First-principles data

compound & space group & system & theory & magnetic moment of Sn [μB] \\
\hline
Co & Fm-3m & solute Sn on the (111) surface, unreconstructed, with the B step (close-packed, with a triangular microfacet), on the vicinal (332) surface with terraces 11.3 Å wide, one Sn per 7.3 Å of step, with Sn in place of a top-layer Co atom at the step's foot & DFT-PBEsol & 0.1 \\